Simulation summary

C10H9Cl2NO3 (space group No. 2) | r2SCAN+rVV10 | electron occupation of the 2p subshell per nitrogen atom 1.8 | occupied N 2p band center relative to the valence band maximum -7.94 eV | electron occupation of the 3p subshell per chlorine atom 5.0 | occupied Cl 3p band center relative to the valence band maximum -3.60 eV
Al2PdPtZr2 (space group No. 187) | DFT (r2SCAN) | electron occupation of the 3p subshell per aluminum atom 2.3 | EF-referenced center of mass of the occupied Al 3p partial DOS -3.07 eV
C11H22INO2 (space group P21) | r2SCAN+rVV10 | electron occupation of the 2p subshell per nitrogen atom 2.7 | occupied N 2p band center relative to the valence band maximum -6.76 eV | electron occupation of the 5p subshell per iodine atom 5.7 | occupied I 5p band center relative to the valence band maximum -0.24 eV
CaGa2Pt2Zr (space group No. 164) | DFT (r2SCAN) | electron occupation of the 4d subshell per zirconium atom 3.0 | EF-referenced center of mass of the occupied Zr 4d partial DOS -2.81 eV | electron occupation of the 5d subshell per platinum atom 9.0 | EF-referenced center of mass of the occupied Pt 5d partial DOS -3.50 eV | electron occupation of the 4s subshell per gallium atom 1.3 | EF-referenced center of mass of the occupied Ga 4s partial DOS -6.60 eV
LaN3W (space group No. 160) | DFT (r2SCAN) | electron occupation of the 5d subshell per lanthanum atom 1.2 | occupied La 5d band center relative to the valence band maximum -3.48 eV | electron occupation of the 4f subshell per lanthanum atom 0.2 | occupied La 4f band center relative to the valence band maximum -2.13 eV | electron occupation of the 5d subshell per tungsten atom 3.4 | occupied W 5d band center relative to the valence band maximum -4.69 eV
ScAl2Ge (space group I4/mmm) | DFT (r2SCAN) | electron occupation of the 3d subshell per scandium atom 2.2 | EF-referenced center of mass of the occupied Sc 3d partial DOS -1.99 eV | electron occupation of the 3p subshell per aluminum atom 2.1 | EF-referenced center of mass of the occupied Al 3p partial DOS -3.58 eV | electron occupation of the 4s subshell per germanium atom 1.4 | EF-referenced center of mass of the occupied Ge 4s partial DOS -8.25 eV
Gd3O6Sc (space group No. 36) | DFT (r2SCAN) | electron occupation of the 5d subshell per gadolinium atom 1.2 | occupied Gd 5d band center relative to the valence band maximum -2.27 eV | electron occupation of the 4f subshell per gadolinium atom 7.1 | occupied Gd 4f band center relative to the valence band maximum -2.04 eV | electron occupation of the 3d subshell per scandium atom 1.3 | occupied Sc 3d band center relative to the valence band maximum -2.20 eV
Al3Ga4Mo2 (space group No. 12) | DFT (r2SCAN) | electron occupation of the 4d subshell per molybdenum atom 5.7 | EF-referenced center of mass of the occupied Mo 4d partial DOS -2.67 eV | electron occupation of the 4s subshell per gallium atom 0.9 | EF-referenced center of mass of the occupied Ga 4s partial DOS -7.45 eV | electron occupation of the 4p subshell per gallium atom 2.2 | EF-referenced center of mass of the occupied Ga 4p partial DOS -4.71 eV